First-principles data

Calculations on Sc4S3 (space group Cmmm) (+3.38% shear strain between [010] and [100]) with r2SCAN yield a mean distance to the nearest neighbour of 2.552 Å, a shortest distance from Sc to its first shell of neighbours of 2.551 Å and a longest distance from Sc to its first shell of neighbours of 2.575 Å.

Calculations on tetragonal ordered MgTiIrIn0.5Al0.5 (space group P-4m2, #115) with LAK yield an onset of strong absorption (10 per μm) of 1.598 eV, a reflectance at 589 nm of 56.85 %, a refractive index at 589 nm of 5.836, an extinction coefficient at 589 nm of 2.714, a refractive index at 193 nm of 1.454 and an extinction coefficient at 193 nm of 2.427.

With HSE06+D3, we obtain for CH3N3O2Se (space group P-1) (+0.8% biaxial strain in the (010) plane) a longest distance from C to its first shell of neighbours of 1.089 Å.

Calculations on Ti2Ru (space group P-3m1) with PBEsol yield a volume of 14.7 Å³ per atom.